Computed values

PBEsol on HSE06 geometries gives a Sc–H defect pair (Sc_Hf–H_i) in ordered Hf0.5Zr0.5O2 (Pc, monoclinic) (polar orthorhombic phase, Hf and Zr in alternate (001) planes, charge -1, spin 1/2, about C1 symmetry, nucleus: Zr with 7 O at 2.05 to 2.25 Å, 3.54 Å from the atom with the most spin) (remark: hardly checked against measurements for such a metal; this charge is never the stable one; the orbital term is left out, and may be large; the isotropic part lacks core polarization) a b(⁹¹Zr) (axial hf coupling, A∥ = a + 2b) of 1.27 MHz.

transition-state theory on r²SCAN+rVV10 gives the reaction N-SiH2Me* + NH3 → N-SiHMe(NH2)* + H2 (co-reactant's ligand exchange; following N-H* + SiH3Me → N-SiH2Me* + H2; the grafted Si is bonded to one NH of the surface) on β-Si3N4(0001) (NH2: 6.0/nm², NH: 6.0/nm²) (calculated in a cell of 1.50 square nanometers) (remark: this method missed its lab check on barriers) a base-10 logarithm of the forward reaction rate constant (s⁻¹) from the adsorbed complex at 300 °C of -1.9 and a base-10 logarithm of the forward reaction rate constant (s⁻¹) from the adsorbed complex at 400 °C of 0.1.

ωB97M-V/SMD//B3LYP-D4 gives the first transition state in the aqueous cleavage of the Ge-Si bond of GeH-Si at a corner of a ten-atom cage cut from silicon and capped with H, as on a (111) face, with Si elsewhere (a cluster model of SiGe) by OH⁻ (3 further explicit waters, etchant at 1 mol/L, direct path with no adduct; at this point: Ge-O forms and Ge-Si breaks) a Ge-Si Wiberg bond order (bond to the leaving group) of 0.83, an intrinsic atomic orbital (IAO) charge on the Ge center of 0.10 e, a q_IAO(leaving Si) of 0.11 e and a Wiberg bond index of the forming Ge–O bond of 0.19.

r²SCAN+rVV10 gives the band of the wag of CH2 bonded to C and S (mixed with the rock of CH3 bonded to C; one mode per cell) at the reacting site after the step EtSH → SEt* + H* (EtSH dissociates at a bond to H) on bare Cu(111) (0.9 nm² cell) (remark: not checked against measurements; the product may have lower forms) an IR band intensity per simulation cell (electric field along the surface normal) of 11 km/mol.

ωB97M-V/SMD//B3LYP-D4 with no outer waters gives the aqueous conversion of [Co(C2HO4)(H2O)5]²⁺ (octahedral, singlet, ligand bound by 1 carboxyl O, protonated at carboxyl O) to [Co(C2HO4)(H2O)4]²⁺ (octahedral, singlet, ligand bound by 2 carboxyl O, protonated at carboxyl O) (balanced by liquid water; ligand, in any protonation state: oxalate) (remark: not checked against measurements) a Gibbs energy change under standard-state conditions at 25 °C of -4.7 kJ/mol.

r²SCAN+rVV10 predicts that the band of the bend of NH bonded to N and Ru (mixed with the twist of NH2 bonded to N and Ru; the higher in wavenumber of 2 such; one mode per cell) at the reacting site after the step O-Ru(EtCp)* + N2H4 → O-Ru(NHNH2)* + EtCpH (earlier: Ru(EtCp)(dmpd) binds at O-H and loses dmpd as Hdmpd; dmpd = 2,4-dimethylpentadienyl) on (101)-oriented alpha-cristobalite SiO2 with 4.9 Q3 Si-OH surface sites per nm² (cell covering 1.6 square nanometres) (remark: such values missed their lab check in r2SCAN+rVV10; the product may have lower forms) has a harm. freq. of 1401 1/cm and a harmonic wavenumber with deuterium substituted for hydrogen of 1082 1/cm.

PBEsol on HSE06 geometries predicts that a Li–F defect pair (Li_Zn–F_i) in InGaZnO4 (P2/m, monoclinic) (Ga and Zn ordered in rows, charge +1, spin 3/2, about C1 symmetry, nucleus: Ga with 5 O at 1.85 to 2.07 Å, 4.31 Å from the atom with the most spin) (remark: the isotropic part lacks core polarization) has a Fermi contact term for ⁶⁹Ga of -25.8 MHz and an axial hyperfine coupling constant b of ⁶⁹Ga (with A∥ = a + 2b) of -0.35 MHz.

HSE predicts that a Na-for-Al substitution (Na_Al) in corundum (Al2O3) (spin-polarized, total moment 1 μB at charge state -1 and 0 μB at charge state -2) has a mass-weighted displacement ΔQ between charge states -1 and -2 of 1.48 amu^½ Å and a largest shift in atomic position between the relaxed -1 and -2 charge states of 0.12 Å.

RPBE//rev-vdW-DF2 gives CH3CHCH2 adsorbed on the Si-terminated Mo5Si3(110) surface (remark: the same calculation in rev-vdW-DF2 missed its lab check on binding energies) a harmonic Gibbs free energy of adsorption at 10 Pa and 200 °C of 0.65 eV, a harmonic Gibbs free energy of adsorption at 10 Pa and 300 °C of 0.92 eV and a harmonic Gibbs free energy of adsorption at 10 Pa and 400 °C of 1.19 eV.

BEEF-vdW on rev-vdW-DF2 geometries predicts that an ordered monolayer of the phosphonic acid C12H11O3P (R-PO(OH)2 → RPO3H* + H*, R = biphenyl-4-yl, H* on a surface anion) on clean rutile SnO2(110) (packing density 3.11 molecules/nm², 2 per supercell) (remark: this kind of calculation missed its lab check; sensitive to the slab's thickness; such changes were mostly too negative; a proton has passed between the heads, so the equation gives their average form) has a ΔΦ (vacuum level shift, no band bending) of -1.79 eV.

r²SCAN+rVV10 predicts that pyridine adsorbed on bare Ge(111), with adatoms and rest atoms (2×2) (adsorbed as the whole molecule, 0.60 per square nanometre) (remark: this method missed its lab check) has an adsorption energy, defined as E(adsorbate/surface) − E(surface) − E(free adsorbate) of -0.80 eV.

HSE06 on r²SCAN+rVV10 geometries predicts that polar orthorhombic (Pca21) Hf0.5Zr0.5O2 with La on 3.12% of the cation sites and F on 1.56% of the anion sites (stress-free, one quasi-random Zr16Hf15LaO63F cell, uniform polarization reversal with oxygen crossing the cation planes, through Pbcm) (remark: not checked against measurements) has an activation barrier for ferroelectric switching of 174.0 meV per formula unit.

r²SCAN gives H interstitial in amorphous In-Al-Zn-O (In:Al:Zn = 3:1:2) (154-atom cell, configuration 2) (remark: a learned potential made the glass; not checked against measurements; the RPA puts such levels lower in energy) a conduction band minimum minus the (+1/-1) transition level from the lowest formation energy over sites in each charge state (only the hydride included for -1) of -1.03 eV and a CTL (+1/-1) depth from the CBM, most stable site at each charge of -0.64 eV.

HSE gives C on O's site next to Ta on Hf's site in HfO2 (Pca21) (charge 0, spin 1/2, on the O site with 3 Hf at a mean 2.10 Å, about C1 symmetry, nucleus: O with 3 Hf at 2.04 to 2.14 Å, 2.73 Å from the atom with the most spin) (remark: this charge is never the stable one; the electron may be partly the host's own) a smallest-magnitude principal value of the ¹⁷O hyperfine tensor of -10.8 MHz, a principal component of A(¹⁷O) with the second-largest magnitude of -10.8 MHz, a ¹⁷O HFC principal value A_ii (greatest in magnitude) of -28.5 MHz and a core correction A_1c to the ¹⁷O Fermi-contact hyperfine coupling of 4.63 MHz.

r²SCAN on r²SCAN+rVV10 geometries predicts that the reaction Si-N + HCl → Si-Cl + H-N of one molecule with one Si-N bond in amorphous Si52N56H16 (a model of Si-rich SiN:H at 13 at.% H concentration) (at one 1.76 Å bond selected for its low-energy transition state, attacked Si coordinated to 3 N and 1 Si, leaving N to 3 Si at 106° and 117° to that bond) (remark: barely checked against measurements; the glass is a bond-switching model; probably about 0.2 eV too low, to judge by coupled cluster on molecules; the highest of 2 saddles; the attacked bond doesn't fully break) has a reaction barrier measured from the free molecule and the empty glass of 0.15 eV and an E_TS − E(lowest state of the molecule beside the bond) of 0.24 eV.

rev-vdW-DF2 gives H2 adsorbed on the Mo(321) surface at an ethylbenzene precoverage of 1.8 nm⁻² (1.67 nm² cell, PhEt: ethylbenzene) (remark: this method missed its lab check on clean surfaces; it may split as it lands) an energy of adsorption (negative = exothermic) of -0.32 eV.